Simulation summary

When potassium on the barium site in Ba$_2$CaIrO$_6$ (Fm-3m, no. 225) (substitution level 1/6) is calculated with LDA, the substitution energy is 3.40 eV. We ran PET-OMat-S (machine-learned potential) on zinc on the indium site (site 1 of 2) in In$_2$GaSb$_3$ (P3m1, no. 156) (substitution level 1/8) and found that its substitution energy is 0.19 eV. We ran PET-MAD-S 1.6 (machine-learned potential) on tungsten on the hafnium site in Ti$_2$HfCN$_2$ (P3m1, no. 156) (substitution level 1/4) and found that its substitution energy is 2.99 eV. We ran r²SCAN+rVV10 on chlorine on the selenium site (site 1 of 3) in SnPtSSe$_3$ (P3m1, no. 156) (substitution level 1/12) (remark: doubtful: it includes the strain energy of another functional's geometry) and found that its substitution energy is 0.36 eV. We ran PET-MAD-S 1.6 (machine-learned potential) on magnesium on the aluminum site in ordered Al$_{0.25}$Ga$_{0.75}$N (P-43m, no. 215) (substitution level 1/4) and found that its substitution energy is 2.74 eV. When iodine on the sulfur site in 2H-tin disulfide (doped at 1 in 18, biaxially strained by +1.6% in the (0001) plane) is calculated with LDA (remark: doubtful: it includes the strain energy of another functional's geometry), the substitution energy is 0.25 eV. We ran PBEsol on Si substituting for Al (site 3 of 5) in GaAl5As4Sb2 (P1) (1 in 10) and found that its substitution energy is 1.59 eV. We ran PBE on lead on the germanium site (site 2 of 7) in ordered Si$_{0.5}$Ge$_{0.5}$ (Cm, no. 8) (substitution level 1/21) and found that its substitution energy is 1.15 eV. When indium on the silicon site in Ge$_5$Si (Cm, no. 8) (+1.5% (11-20) biaxial strain ({110} of the parent cubic lattice), 1 out of 4 replaced) is calculated with LDA (remark: doubtful: it includes the strain energy of another functional's geometry), the substitution energy is 0.41 eV. We ran MACE-MPA-0 (machine-learned potential) on yttrium on the hafnium site in ordered Hf$_{0.5}$Zr$_{0.5}$O$_2$ (P-4m2, no. 115) (substitution level 1/4) and found that its substitution energy is 1.81 eV. We ran r2SCAN on Ge substituting for Si in B20 CoSi (P213) (1 in 16) and found that its substitution energy is 1.06 eV. When As substituting for Si in SrSi2 (P4132) (1 in 16) is calculated with PBEsol, the substitution energy is -0.09 eV. We ran LDA on Sb substituting for Si in B20 RhSi (P213) (1 in 16) (remark: doubtful: it includes the strain energy of another functional's geometry) and found that its substitution energy is 1.90 eV. We ran PBEsol on lithium on the cadmium site (site 4 of 4) in MgCd$_4$Se$_3$Te$_2$ (Cm, no. 8) (substitution level 1/12) and found that its substitution energy is -0.21 eV. When nitrogen on the carbon site in Si$_5$C (P3m1, no. 156) (substitution level 1/4) is calculated with r2SCAN (remark: doubtful: it includes the strain energy of another functional's geometry), the substitution energy is -0.92 eV. When selenium on the phosphorus site in ordered TaAs$_{0.5}$P$_{0.5}$ (Imm2, no. 44) (substitution level 1/9) is calculated with PET-OMat-S (machine-learned potential), the substitution energy is 0.99 eV. When Pb substituting for Sc in ScIn2AlO6 (R3) (1 in 4) is calculated with PBE (remark: doubtful: it includes the strain energy of another functional's geometry), the substitution energy is 7.40 eV. When silicon on the aluminum site (site 2 of 4) in YGaAl$_4$N$_6$ (Cm, no. 8) (substitution level 1/8) is calculated with PBE, the substitution energy is 2.58 eV. When lead on the silver site in SmAgCu$_4$ (F-43m, no. 216) (substitution level 1/4) is calculated with PET-OMat-S (machine-learned potential) (remark: not the ground state), the substitution energy is -0.07 eV. We ran PET-OMat-S (machine-learned potential) on nickel on the platinum site (next to 2 Li and 10 Pt) in LiPt$_7$ (Fm-3m, no. 225) (substitution level 1/28) and found that its substitution energy is 0.10 eV. When copper on the cobalt site in CoAl$_6$ (I4/mmm, no. 139) (substitution level 1/5) is calculated with PBEsol, the substitution energy is 0.89 eV. When hafnium on the silicon site in rutile-type silica (substitution level 1/8) is calculated with PET-OMAD-S (machine-learned potential), the substitution energy is -0.10 eV. When bismuth on the tellurium site in PtMoSe$_3$Te (P3m1, no. 156) (substitution level 1/4) is calculated with PET-MAD-S 1.6 (machine-learned potential) (remark: doubtful: it includes the strain energy of another functional's geometry), the substitution energy is 1.10 eV. When arsenic on the selenium site (site 2 of 4) in ordered Hf$_{0.75}$Zr$_{0.25}$Se$_2$ (P2/m, no. 10) (substitution level 1/16) is calculated with LDA (remark: doubtful: it includes the strain energy of another functional's geometry), the substitution energy is 1.87 eV. When a substitutional tin impurity at the indium site (SnIn) in InGaAl2O6 (R3) (substituted fraction x = 1/4) is calculated with PBE+D3 (remark: doubtful: it includes the strain energy of another functional's geometry), the substitution energy is 1.85 eV. When nitrogen on the phosphorus site (next to 4 Ga) in InGa$_2$P$_2$As (P3m1, no. 156) (substitution level 1/8) is calculated with SevenNet-l3i5 (machine-learned potential), the substitution energy is 1.94 eV. We ran PBEsol on zirconium on the hafnium site in ordered Hf$_{0.5}$Ti$_{0.5}$Si$_2$ (F222, no. 22) (substitution level 1/6) (remark: doubtful: it includes the strain energy of another functional's geometry) and found that its substitution energy is -0.10 eV. We ran PBEsol on aluminum on the silicon site (4-fold site) in Si$_2$CGe (P3m1, no. 156) (substitution level 1/18) and found that its substitution energy is -0.23 eV. When gallium on the germanium site in WGeSi (I4mm, no. 107) (substitution level 1/9) is calculated with PBEsol, the substitution energy is -0.14 eV. When chlorine on the carbon site (next to 6 Ti) in NbTi$_3$C$_4$ (R-3m, no. 166) (substitution level 1/16) is calculated with PET-OMat-S (machine-learned potential), the substitution energy is 0.53 eV. We ran PBE+D2 on Al substituting for Ga in Sc2GaN3 (P-3m1) (1 in 4) (remark: doubtful: it includes the strain energy of another functional's geometry) and found that its substitution energy is -2.15 eV. When tellurium on the arsenic site in K$_2$Be$_2$AsP (P-6m2, no. 187) (substitution level 1/4) is calculated with PBE (remark: doubtful: it includes the strain energy of another functional's geometry), the substitution energy is 0.65 eV.